Computed values

Formula  Symmetry  System  Theory  Result
tetragonal ordered W0.75Mo0.25  P4/nmm  -  GGA-PBEsol  bulk resistivity at room temperature 5.7 uOhm cm
CsNaAsH  P3m1  -  PET-OMat-S (machine-learned potential)  E_f -0.36 eV/atom
tetragonal CuGaZn  P4/nmm  in the unit cell of CuGaAl  r2SCAN meta-GGA  phonon resistivity ρph perpendicular to c at T = 300 K 6.229 uOhm cm; c-axis electron-phonon resistivity at 300 K 7.462 uOhm cm; λep 0.479; mean free path of electrons at 300 K 12.55 nm
tetragonal AgZnVO4  I-4  -  GGA-PBEsol  bulk modulus B0 64 GPa